Calculated properties

ScTi4Mn2 in #166 / DFT (r2SCAN) / formation energy -0.01 eV/atom
V3Fe4Ga in #229 / DFT (r2SCAN) / formation energy -0.04 eV/atom
Li2MnGeO4 in #31 / r2SCAN+U / formation energy -2.18 eV/atom
Ga2TeSe2 in #9 / r2SCAN+rVV10 / formation energy -0.56 eV/atom
TiNbAsSe in #26 / DFT-PBEsol / formation energy -0.91 eV/atom
Sc2Br3 in C2/m / DFT (r2SCAN) / formation energy -1.63 eV/atom
V2OCl4 in C2/m / HSE06+D3 / formation energy -1.90 eV/atom
NiWSiO6 in #141 / r2SCAN+U / formation energy -2.16 eV/atom